When tetragonal (P42/nmc) HfO2 with Ho on 12.5% of the cation sites and compensating vacancies on 3.12% of the O sites (stress-free, one quasi-random Hf28Ho4O62 cell) is calculated with r2SCAN+rVV10 (remark: the tetragonal cell is distorted, and is tetragonal only on average; the cell is held, and may deform if free), the average dynamical charge of Ho, Born (transverse) is 3.97 e, the average dynamical charge of Hf, Born (transverse) is 5.20 e and the average dynamical charge of O, Born (transverse) is -2.60 e.